Within r2SCAN, a dilute Ga impurity in ScGe (#189) is found to have an E_sol(Ga) of 0.80 eV, a solution energy of Ga at the solubility limit of 1.04 eV, a V(cell with one Ga solute) − V(pristine cell) of 1.0 Å^3 and a change in heat of solution ΔH_sol on going from the elemental reference to saturation of 0.24 eV.
Within r2SCAN, a dilute Ga impurity in Y₂Fe₃Si₆ (#164) is found to have an E_sol(Ga) of 0.19 eV, a solution energy of Ga at the solubility limit of 0.57 eV, a V(cell with one Ga solute) − V(pristine cell) of 7.1 Å^3 and a change in heat of solution ΔH_sol on going from the elemental reference to saturation of 0.38 eV.